{"compound": "the reaction NH3* → NH2* + H* on Rh(111) precovered with 1.3 hfac per nm²", "system": "1.57 nm² cell, hfac: hexafluoroacetylacetonate", "method": "r2SCAN+rVV10//rev-vdW-DF2", "remark": "the same calculation in rev-vdW-DF2 missed its lab check on clean surfaces' barriers; the slab's lower magnetic state isn't used", "ETS − EIS, with the adsorbed reactant as initial state [eV]": 1.78, "reverse activation barrier from the separately adsorbed products [eV]": 1.39}
{"compound": "reaction Al(N(CH3)2)(hfac)* → Al(hfac)* + N(CH3)2* on Al/Cu-terminated θ-CuAl2(101)", "system": "hfac: hexafluoroacetylacetonate", "method": "optB88-vdW//rev-vdW-DF2", "remark": "the same calculation in rev-vdW-DF2 missed its lab check", "ETS − EIS, with the adsorbed reactant as initial state [eV]": 1.06}
{"compound": "formation of SiH₂Cl* and Cl* from SiH₂Cl₂* on the Ni/Si-terminated NiSi(111) slab with PF₃ preadsorbed at a surface density of 2.6 nm⁻²", "system": "supercell area of 1.16 nm²", "method": "r2SCAN+rVV10//rev-vdW-DF2", "remark": "the same calculation in rev-vdW-DF2 missed its lab check on clean surfaces' barriers; the saddle is mainly another motion than the bond's breaking", "ETS − EIS, with the adsorbed reactant as initial state [eV]": 0.58, "reverse activation barrier from the separately adsorbed products [eV]": 2.22, "saddle-point energy with respect to the gaseous reactant [eV]": 0.15}
{"compound": "reaction Ir(C2H4)2(acac)* → Ir(CH3C(O)CC(CH3)O)(C2H4)2* + H* on Ir(111) precovered with 7.4 O per nm²", "system": "1.61 nm² cell, acac: acetylacetonate", "method": "rev-vdW-DF2", "remark": "this method missed its lab check on clean surfaces' barriers", "ETS − EIS, with the adsorbed reactant as initial state [eV]": 1.42, "saddle-point energy with respect to the gaseous reactant [eV]": -0.22}
{"compound": "the reaction CH2OH* → CHOH* + H* on Hf/N-terminated HfN(100)", "method": "optB88-vdW//rev-vdW-DF2", "remark": "the same calculation in rev-vdW-DF2 missed its lab check", "ETS − EIS, with the adsorbed reactant as initial state [eV]": 1.57}
{"compound": "the reaction MoF5* → MoF4* + F* on Mo(110) precovered with 10.7 H per nm²", "system": "1.12 nm² cell", "method": "optB88-vdW//rev-vdW-DF2", "remark": "the same calculation in rev-vdW-DF2 missed its lab check on clean surfaces' barriers; an adsorbed state may be short-lived", "ETS − EIS, with the adsorbed reactant as initial state [eV]": 0.21}
{"compound": "the reaction HCOOH* → HCO* + OH* on Ru(10-15) precovered with 2.2 tmm per nm²", "system": "1.35 nm² cell, tmm: trimethylenemethane", "method": "r2SCAN+rVV10//rev-vdW-DF2", "remark": "the same calculation in rev-vdW-DF2 missed its lab check on clean surfaces' barriers; the layer rearranges into a lower form than its reference; an adsorbed state may be short-lived; the layer has a lower arrangement that the search missed; counts from the reactant's rearranged layer; the search may have missed a lower arrangement of the layer", "ETS − EIS, with the adsorbed reactant as initial state [eV]": 0.63}
{"compound": "the reaction NiCp(NO)* → Ni(cyclo[CCHCHCHCH])(NO)* + H* on Al/Ni-terminated NiAl(110) precovered with 12.8 Al per nm²", "system": "0.94 nm² cell", "method": "RPBE//rev-vdW-DF2", "remark": "the surface itself rearranges; the barrier may be too low, as DFT didn't follow the whole path", "ETS − EIS, with the adsorbed reactant as initial state [eV]": 1.79, "saddle-point energy with respect to the gaseous reactant [eV]": 0.02}